DFT results

According to SCAN, Ce2BiO2 (I4/mmm) has a density of states within about 0.2 eV of the Fermi energy of 1.000 states/eV per atom, a spin polarization near the Fermi level of 73.53 % and a maximum atom-resolved spin moment of 0.696 μ_B.
At the PBEsol level, AsFe4Sb (P4mm, No. 99) (biaxial ε_∥ = -1.2%, (110) plane) shows a density of states within about 0.2 eV of the Fermi energy of 0.932 states/eV per atom, a spin polarization near the Fermi level of -50.16 %, a maximum atom-resolved spin moment of 2.454 μ_B, a ΔE vs. the undeformed cell of 3.413 meV/atom and a mean in-plane stress σ_∥ (positive = tensile) of -3.296 GPa.
At the WC level, N2VZr (P-3m1, No. 164) shows a density of states within about 0.2 eV of the Fermi energy of 0.588 states/eV per atom, an average v_F of 2.912 10⁵ m/s, a spin polarization near the Fermi level of 19.77 % and a maximum atom-resolved spin moment of 0.829 μ_B.
At the LDA (VWN) level, PtNiSi2 (Pmn21) shows a density of states within about 0.2 eV of the Fermi energy of 0.255 states/eV per atom.
According to r²SCAN, Hf2N5NbZr2 (Cm, No. 8) has a density of states within about 0.2 eV of the Fermi energy of 0.248 states/eV per atom.
At the PBE level, GaS4V (Cmmm, No. 65) (at 12 gigapascals) shows a density of states within about 0.2 eV of the Fermi energy of 0.375 states/eV per atom.
According to PBE, AlC2CdZr4 (P-6m2, No. 187) (biaxial ε_∥ = -0.75%, (0001) plane) has a density of states within about 0.2 eV of the Fermi energy of 0.581 states/eV per atom, a ΔE vs. the undeformed cell of 2.089 meV/atom and a mean in-plane stress σ_∥ (positive = tensile) of -2.155 GPa.
According to revPBE, NTaV (P3m1, No. 156) has a density of states within about 0.2 eV of the Fermi energy of 0.510 states/eV per atom and an average v_F of 4.445 10⁵ m/s.
According to PBEsol, Al4TaTi (Amm2, No. 38) ([010] axis strained uniaxially by -2%) has a density of states within about 0.2 eV of the Fermi energy of 0.423 states/eV per atom, a ΔE vs. the undeformed cell of 3.533 meV/atom and an axial stress under uniaxial loading (tensile positive) of -3.548 GPa.
At the PBEsol level, Ni3Si (Pm-3m, No. 221) (remark: doubtful) shows a density of states within about 0.2 eV of the Fermi energy of 0.449 states/eV per atom.
According to LDA, HfPtTe4 (P2/m, No. 10) has a density of states within about 0.2 eV of the Fermi energy of 0.395 states/eV per atom.
According to PBEsol, Nb2Mo2CO3 (P3m1) (on the lattice of Nb2Mo2CN3) has a density of states within about 0.2 eV of the Fermi energy of 0.658 states/eV per atom.